- amorphous TiO₂ with 4.1 OH nm⁻² after the reaction O-H* + MoO₂Cl₂ → O-MoO₂Cl* + HCl, reaction MoO2Cl* + H2 → MoHOCl(OH)*, supercell area 1.46 nm², p_gas = 10 Pa: transition-state theory on r2SCAN+rVV10 (remark: not checked against measurements; one patch of a glass that a learned potential made; the precursor's own reaction is doubtful; with estimated vibrations) log10 of the attempt frequency for reaction from the adsorbed state in s⁻¹ at 250 °C 9.0, log k (base 10, k in s⁻¹) for the surface reaction from the adsorbed state at 250 °C -4.9
- 180° (010) wall between ferroelectric domains of Pca21 orthorhombic Zr₀.₇₅Hf₀.₂₅O₂, with the tetragonal pattern kept and the polar layers shifted by half a cell, cations ordered with one Hf in each 12-atom cell: r2SCAN+rVV10 mean bond distance around Zr atoms in the domain interior 2.160 Å, mean bond distance around Hf atoms in the domain interior 2.144 Å, mean bond distance around Zr atoms at the domain wall 2.185 Å, mean bond distance around Hf atoms at the domain wall 2.227 Å, mean hafnium bond length at the transition state of the moving domain wall 2.177 Å, mean zirconium bond length at the transition state of the moving domain wall 2.240 Å